La₄O₄STe (Cmmm) was studied in B3PW91, where its calculated lowest direct bandgap equals 3.808 eV.